Simulation summary

With r²SCAN, we obtain for a neutral Ti antisite on the Pt site (Ti_Pt) in TiPt in P4/mmm, #123 (32-atom simulation cell) an average outward relaxation of the first-neighbor shell around the defect of 0.037 Å and a largest displacement of a host atom of 0.141 Å.
Calculations on a neutral Ni vacancy in Fe5Co2Ni in I4/mmm (32-atom cell) with GGA-PBEsol yield an average outward relaxation of the first-neighbor shell around the defect of -0.096 Å and a largest displacement of a host atom of 0.096 Å.
With r²SCAN, we obtain for a neutral vacant C site (Va_C) (next to 1 Hf and 5 Nb) in HfNb5C4 in P-1, #2 (30-atom simulation cell) an average outward relaxation of the first-neighbor shell around the defect of 0.032 Å and a largest displacement of a host atom of 0.080 Å.
Calculations on a neutral Hf antisite on the Pt site (Hf_Pt) (site 2 of 4) in HfPt9Sn2 in P4/mmm, #123 (24-atom simulation cell) with r²SCAN yield an average outward relaxation of the first-neighbor shell around the defect of 0.017 Å and a largest displacement of a host atom of 0.188 Å.
Calculations on a neutral Nb vacancy (site 1 of 5) in TaNb12Sb3 in Pmmm (32-atom cell) with r²SCAN yield an average outward relaxation of the first-neighbor shell around the defect of -0.016 Å and a largest displacement of a host atom of 0.210 Å.
Calculations on a neutral vacant Al site (Va_Al) (next to 2 Rh and 6 Ru) in Ru2RhAl3 in P-3m1, #164 (36-atom simulation cell) with r²SCAN yield an average outward relaxation of the first-neighbor shell around the defect of -0.061 Å and a largest displacement of a host atom of 0.079 Å.
With r²SCAN, we obtain for a neutral vacant Al site (Va_Al) (next to 8 Co) in Co3NiAl4 in P4/mmm, #123 (32-atom simulation cell) an average outward relaxation of the first-neighbor shell around the defect of -0.022 Å and a largest displacement of a host atom of 0.066 Å.
Calculations on a neutral Zn vacancy (site 3 of 6) in Zn6SSe2Te3 in Pm (24-atom cell) with GGA-PBEsol yield an average outward relaxation of the first-neighbor shell around the defect of -0.222 Å and a largest displacement of a host atom of 0.314 Å.
Calculations on a neutral vacant Se site (Va_Se) (next to 3 Ge) in ScGeSbSe4 in R3m, #160 (28-atom simulation cell) with r2SCAN+rVV10 yield an average outward relaxation of the first-neighbor shell around the defect of -0.129 Å and a largest displacement of a host atom of 0.132 Å.
With r²SCAN, we obtain for a neutral vacant Pt site (Va_Pt) in MgScPtCu in F-43m, #216 (32-atom simulation cell) an average outward relaxation of the first-neighbor shell around the defect of -0.016 Å and a largest displacement of a host atom of 0.055 Å.
With r²SCAN, we obtain for a neutral vacant Cu site (Va_Cu) (next to 3 Al and 9 Cu) in Ag2Cu3Al2 in R3m, #160 (28-atom simulation cell) an average outward relaxation of the first-neighbor shell around the defect of -0.025 Å and a largest displacement of a host atom of 0.074 Å.
Calculations on a neutral vacant Si site (Va_Si) (site 3 of 4) in Ti3PtSi4 in Pm, #6 (32-atom simulation cell) with r²SCAN yield an average outward relaxation of the first-neighbor shell around the defect of -0.035 Å and a largest displacement of a host atom of 0.188 Å.
Calculations on a neutral Sb vacancy in SbN2Te2 in P-1 (35-atom cell) with r2SCAN+D3(BJ) yield an average outward relaxation of the first-neighbor shell around the defect of -0.309 Å and a largest displacement of a host atom of 1.738 Å.
Calculations on a neutral As antisite on the Ga site (As_Ga) in InGaAl4As6 in P3m1, #156 (48-atom simulation cell) with r²SCAN yield an average outward relaxation of the first-neighbor shell around the defect of 0.124 Å and a largest displacement of a host atom of 0.125 Å.
Calculations on a neutral Ga antisite on the Rh site (Ga_Rh) (4-fold site) in Ca2Rh3NiGa4 in P-4m2, #115 (30-atom simulation cell) with r²SCAN yield an average outward relaxation of the first-neighbor shell around the defect of 0.055 Å and a largest displacement of a host atom of 0.064 Å.
Calculations on a neutral V vacancy (next to 1 S and 5 Se) in WVS2Se2 in P1 (24-atom cell) with r2SCAN+D3(BJ) yield an average outward relaxation of the first-neighbor shell around the defect of 0.127 Å and a largest displacement of a host atom of 0.491 Å.